GFN1-xTB (tight binding) predicts that titanium dioxide(B) (-0.5% strain applied along the [100] axis) has an E_strained − E_unstrained of 0.136 meV per atom and a uniaxial stress σ (positive in tension) of -0.860 GPa.
rVV10 predicts that C7H5NO5 (P-1) (+1.5% biaxial strain in the (001) plane) (remark: doubtful) has a CBM effective mass of 3.48 m₀.
r²SCAN predicts that TiZnH6 (No. 166) has a V/N of 6 Å3/atom.
LDA predicts that Fe2As2TeSe (P-1) has a calculated Eg (direct) of 0.641 eV.
GGA-PBEsol gives Mn3Co4Pt3 (P3m1) (remark: doubtful: the run may have ended in a false, metastable or unconverged electronic or spin state) a total magnetic moment per atom of 0.6 μ_B/atom.
r2SCAN+D3(BJ) gives C6H8As2O4 (No. 14) a N(E) within ~0.4 eV of EF of 0.034 states/eV per atom.
HSE predicts that Mn5Ba5O13 (No. 83) has a total magnetic moment per atom of 0.8 μ_B/atom.
HSE predicts that SbNO (No. 24) (-3% strain applied along the [001] axis) has a calculated VBM–CBM gap of 2.6 eV.
MACE-MPA-0 (machine-learned potential) predicts that Sn4PtNiFe2Ta4 (No. 82) has a Hill-averaged shear modulus GH of 61.57 GPa, an E_Hill of 167.1 GPa, an elastic stiffness constant C11 of 284.9 GPa, an elastic stiffness constant C12 of 151.3 GPa, an elastic stiffness constant C13 of 146.0 GPa and an elastic stiffness constant C33 of 298.2 GPa.
rev-vdW-DF2 gives Al6Te2Se3S (P3m1) a V/N of 26 Å3/atom.
r²SCAN gives magnesium aluminate spinel (No. 227) ((110) in-plane biaxial strain of -0.5%) an E_strained − E_unstrained of 0.709 meV per atom and an average in-plane stress (σxx + σyy)/2 (tensile > 0) of -2.144 GPa.
GGA-PBEsol predicts that In4HgAs4S (No. 160) has a heat of formation of -0.2 eV atom⁻¹.